At the transition-state theory on rev-vdW-DF2//r²SCAN+rVV10 level, the reaction Ru(EtCp)2 → C14H17Ru* + H* (by C-H scission; Ru(EtCp)2 = bis(ethylcyclopentadienyl)ruthenium) at a full inhibitor layer of trichloro(propyl)silane (bound by Si(nPr)Cl3 → SiC3H7Cl2* + Cl*; 2.0 per nm²), less one molecule per cell, on bare Cu(111) (1.48 nm² cell, gas at 10 Pa) (remark: not checked against measurements; an unconfirmed saddle; assumes that the H is carried off; the inhibitors move aside, over an unknown barrier; with estimated vibrations) shows a log10 of the net rate per site in s⁻¹, ignoring competing reactions (150 °C) of -2.3, a log10 of the net rate per site in s⁻¹, ignoring competing reactions (250 °C) of -2.0 and a log10 of the net rate per site in s⁻¹, ignoring competing reactions (350 °C) of -1.7. According to r²SCAN+rVV10, a surface Hf atom (bonded to 6 O, and to F of the adsorbate; 0.8 Å below the adsorbate-free surface's top heavy atom) beside the adsorbed product of the step MoF6 → MoF5* + F* on bare, unpassivated (1̄11) surface of the monoclinic polymorph of HfO₂ (adsorbate coverage of 0.76 per nm²) (remark: the product may have lower forms) has a shortest bond length Hf-O of 1.95 Å, a longest bond length Hf-O of 2.33 Å and a bond length Hf-F (to the adsorbate) of 2.35 Å. At the LAK on r²SCAN geometries level, an In atom (bonded to 5 O; 2.63 Å from the defect) at interstitial H (charge -1; as H on metal; nearest metals Ga at 1.6 Å, In at 2.6 Å, Zn at 2.7 Å, In at 3.4 Å and Ga at 3.6 Å) in low-density amorphous structure of InGaZnO₄ at 4.75 grams per cubic centimetre (remark: such values missed their lab check, which had only other elements; a learned potential made the glass; usually not the lowest form at this charge) shows a quadrupole coupling C_Q of ¹¹⁵In of -207 MHz. At the r²SCAN+rVV10 level, C_i (intralayer) in free-standing monolayer 1T-HfS₂ (remark: the carrier is lower when delocalised; the same atoms are lower as another defect; such values missed their lab check) shows a transition level above valence band (0/-1) of 2.04 eV, a transition level below conduction band (0/-1) of -0.41 eV and a transition level relative to the vacuum level (0/-1) of -4.67 eV. According to LAK, Hf₄CuP (P4/mcc) (structure optimized with r2SCAN) has a product ρλ of resistivity and mean free path (constant mean free path, along a) of 18.6 ×10⁻¹⁶ Ω m², a product ρλ of resistivity and mean free path (constant mean free path, along c) of 12.2 ×10⁻¹⁶ Ω m² and a product ρλ of resistivity and mean free path (constant mean free path, from the conductivity's mean over directions) of 15.8 ×10⁻¹⁶ Ω m². At the HISS level, a near-interface Si dangling bond with three Si back-bonds at Al₂O₃/Si(001) (0.9 Å into the Si from interface 1, the upper (001) face of Si against Al2O3, total charge +1, reaction: Si-H + H in a bond of the channel → bare Si + H2) (remark: one path at one site in one model; an end point may not be fully relaxed; more than one step, with one saddle converged; the path dips below its start; the same calculation in HSE06 missed its lab check) shows a forward barrier of 0.49 eV. According to transition-state theory on ωB97M-V//PBE0-D3(BJ) with Lindemann falloff, the gas-phase reaction AlH(CH3)Cl → Al(CH2)Cl + H2 (remark: this method missed its lab check on main-group rates) has a log10 of the rate constant in s⁻¹ (300 °C, in 100 Pa of N2) of -16.3. According to RPBE-D3//r²SCAN+rVV10, EtOH adsorbed on hydroxylated anatase TiO2(001), with 4.7 terminal OH per nm² (coverage 0.78 per nm², intact) (remark: not checked against measurements; the real surface's reconstruction is left out) has an adsorption energy (negative if bound) of -0.62 eV. According to B2GP-PLYP-D3(BJ)//ωB97X-D3(BJ), the dissociation of LaCl₃(NH₃) into LaCl₂(NH₃) and Cl in the gas phase (remark: not checked against measurements) has a bond dissociation energy at 0 K of 5.59 eV. At the LAK level, Y₃Ni₄B₄C₃ (I4/mmm) (structure optimized with r2SCAN) shows a mean Fermi velocity of 4.21 ×10⁵ m/s. At the DD-RSH-CAM level, interstitial Co in tetragonal PbTiO3 (P4mm) (remark: a lower state may be missing; less sure for a partly filled d or f shell; this method missed its lab check) shows a transition level above valence band (+3/+2) of 0.58 eV, a transition level below conduction band (+3/+2) of 3.30 eV, a transition level above valence band (+2/+1) of 2.79 eV and a transition level below conduction band (+2/+1) of 1.09 eV. According to ωB97M-V//ωB97X-D3(BJ), the process WFCl(g) + e⁻ → WCl(g) + F⁺(g) + 2e⁻ (remark: not checked against measurements; includes a large, rough spin-orbit shift; a ground state's spin is unsure) has a thermochemical threshold energy at 0 K of 23.67 eV. At the HSE06 on r²SCAN geometries level, an O atom (bonded to 1 In and 3 Zn; 2.85 Å from the defect) at an O vacancy holding one H (charge -1; as H on metal; the missing O was bonded to 2 Ga and 1 Zn; nearest metals Ga at 1.6 Å, Zn at 2.0 Å, In at 3.0 Å, Zn at 3.2 Å and Zn at 3.4 Å) in amorphous In-Ga-Zn-O (In:Ga:Zn = 1:1:2) (remark: such values missed their lab check; a learned potential made the glass; it may ionize in a larger cell; metals trap two of the electrons, and in HSE06 such forms are almost never as stable as charge +1; includes a lasting rearrangement of the glass) shows a quadrupole coupling C_Q of ¹⁷O of -2.31 MHz. According to r²SCAN on HSE06 geometries, an As-for-Ga substitution (As_Ga) in gallium mononitride (charge +1, spin 1/2, about C3v symmetry, nucleus: N with 4 Ga at 1.93 to 1.95 Å, 3.05 Å from the atom with the most spin, mean of 3 alike) (remark: this charge is never the stable one; in a test radical the isotropic part was over 25% off the all-electron value) has an isotropic ¹⁴N hyperfine coupling a of 5.91 MHz and an axial ¹⁴N hyperfine coupling b (A∥ = a + 2b) of 0.64 MHz. At the r²SCAN with semicore states level, an O atom (bonded to 2 Ga and 2 Zn at 1.83 to 2.43 Å) in amorphous In-Ga-Zn-O (In:Ga:Zn = 1:3:6) (quenched structure 4, no defects) (remark: such values missed their lab check; a learned potential made the glass) shows a quadrupole coupling C_Q of ¹⁷O of 3.72 MHz. At the rev-vdW-DF2//r²SCAN+rVV10 level, the reaction Mo(CO)6 → Mo(CO)5* + CO at a full inhibitor layer of CF3COOH (bound by CF3COOH + NH2* → C2O2F3* + NH3; 3.4 per nm²) on a-Si₃N₄ with an areal density of 4.3 per nm² for NH₂ and 4.3 per nm² for NH (slab cell with a surface area of 1.16 nm²) (remark: not checked against measurements; from a constrained structure, not a true saddle; its edge-sharing tetrahedra may be unusually reactive; one patch of a glass that a learned potential made; the slab has a lower form) shows a transition-state energy (relative to the separated reactants) of 1.59 eV, an activation barrier (from the adsorbed state) of 1.99 eV and a shift of the transition-state energy by the inhibitor (inhibited less uninhibited surface, each at its best site) of 0.93 eV. According to RPBE on rescaled r²SCAN geometries, an unsupported 0.76-nm-thick nanosheet with (100) faces, made of metallic rhodium (Fm3̄m) (thickness: 4 atomic layers, adsorbate: F (ordered, top side only), coverage: 6.9 atoms/nm²) (remark: not checked against measurements) has an adsorption energy per F atom (against ½ F2, negative if bound, without zero-point energy) of -2.58 eV. At the RPBE//rev-vdW-DF2 level, the dissociation of adsorbed CH₂N into adsorbed CH₂ and N on Ru(101̄5) (remark: not checked against measurements) shows a reaction energy (each species adsorbed separately) of -0.48 eV. According to scalar-relativistic r²SCAN, the isolated neutral F–La diatomic system (lowest electronic state obtained, classical binary collision, repulsive part of the potential only, energy in the centre-of-mass frame) (remark: not checked against measurements; the basis may hold a barely bound electron too tightly) has a momentum-transfer cross section (at 3000 eV) of 0.464 Å². At the PBEsol level, Si diffusing interstitially in gallium monophosphide (path: the lowest for long-range travel, charge 0) (remark: not checked against measurements) shows a migration barrier of 0.58 eV. At the r²SCAN + Boltzmann transport with a constant mean free path level, LaRhIn (P6̄2m) (structure optimized with r2SCAN) (remark: this method missed its lab check; the bands' parts of the mean Hall coefficient nearly cancel, so unequal scattering could change even its sign) shows an apparent carrier density from the size of the mean Hall coefficient at 295 K of 21.0 ×10²² cm⁻³ and a Hall mobility at 295 K per nm of mean free path of 0.169 cm²/(V s). At the RPBE//rev-vdW-DF2 level, the reaction Al(CH3)3* → Al(CH3)2* + CH3* on Al-terminated γ-TiAl(110) (remark: this method puts whole depositions too far uphill) shows a reaction energy (each species adsorbed separately) of -0.05 eV. At the r²SCAN+rVV10 level, the etch step *WCl3 + *Cl → WCl4(g) (the W is an adatom, and takes Cl from the terrace) on W(110) with 5.3×10¹⁴ cm⁻² Cl adsorbed on the terrace (A = 1.13 nm² per surface cell) (remark: not checked against measurements; the open-shell product is less sure) shows a reaction energy (to the separated products) of 5.21 eV and a desorption energy of the gaseous product of 4.72 eV. According to HISS, vacant O site in amorphous In–Ga–Zn oxide (In:Ga:Zn = 1:4:1) (N = 174 atoms, sample 8, EF − E_CBM = 0, with respect to ½O₂) (remark: a learned potential made the glass; not checked against measurements) has a lowest formation energy plus long-range migration barrier (charge +2) of 5.42 eV. At the ωB97M-V//ωB97X-D3(BJ) level, gaseous V(OiPr) (name: isopropoxovanadium) (remark: not checked against measurements) shows a vertical ionization energy of 6.48 eV, an adiabatic ionization energy of 6.28 eV, a vertical electron affinity of 0.69 eV, an adiabatic electron affinity of 0.79 eV and an anion vertical detachment energy of 0.82 eV. According to r²SCAN-D4//PBE0-D3(BJ), the gas-phase reaction InH2(NiPr2) → InH2(NHiPr) + propene (remark: not checked against measurements) has a reaction enthalpy at 298 K of 64.8 kJ/mol. At the r²SCAN on an unrelaxed geometry taken from a crystal level, gaseous Ti(C9H13)(C5H5)Cl2 (C9H13 has SMILES CCCCc1ccc[cH-]1) (from the crystal with space group Pna21, 4 formula units per primitive cell, hypothetical packing copied from the Zr analogue) shows an energy of the S = 1 state relative to the S = 0 state of 196 kJ/mol. According to rev-vdW-DF2, the dissociation of adsorbed NH₂N into adsorbed NH₂ and N on Mo(111) (remark: this method missed its lab check) has an activation barrier from the adsorbed reactant of 0.29 eV. At the CCSD(T)//ωB97X-D3(BJ) level, gaseous SbH2Cl (name: chlorodihydridoantimony) (remark: not checked against measurements) shows a vertical ionization energy of 9.94 eV, an adiabatic ionization energy (the cation is rearranged) of 9.16 eV, a vertical electron affinity of 0.09 eV, an adiabatic electron affinity of 0.89 eV and an anion vertical detachment energy of 1.87 eV. At the r²SCAN-D4//PBE0-D3(BJ) level, the gas-phase reaction La(Me-amd)3 + H2O → La(OH)(Me-amd)2 + HMe-amd (Me-amd: N,N'-dimethylacetamidinato) (remark: not checked against measurements; the saddle lies below the separated products; the reactants first form a complex; the barrier from the reactants' complex may be much higher) shows an activation enthalpy at 298 K (one step, from separated reactants) of -75.7 kJ/mol. According to PBEsol, interstitial carbon at the coincidence boundary between RuAl(110) and the Ta-terminated (0001) surface of WC-type TaN (one solute per 1.51 nm² of interface, lattice-matched at 6:10 surface cells with a 24.7° twist, mismatch strain of 1.6% and -0.5% taken up by TaN) (remark: not checked against measurements; an idealized interface, with no sites tried inside the TaN) has a segregation energy from an interstitial site in bulk RuAl (negative if bound) (most stable site) of -1.29 eV. According to ωB97X-D3(BJ), gaseous HOI⁺ (doublet, cation of: hypoiodous acid) has a harmonic wavenumber (mode 1 of 3 in ascending order) of 752 cm-1, a harmonic wavenumber (mode 2 of 3 in ascending order) of 1105 cm-1 and a harmonic wavenumber (mode 3 of 3 in ascending order) of 3689 cm-1.